compound & symmetry & method & D$_{calc}$ [g/cm3] & decomposition energy ΔE$_{d}$ (compound minus competing phases) [meV/atom] & atomisation energy per atom [eV per atom] & DOS at the Fermi level [per eV per atom] \\
\hline
BaAu & Pnma & r2SCAN meta-GGA & 8.29 & -32 & 3.52 & 0.64 \\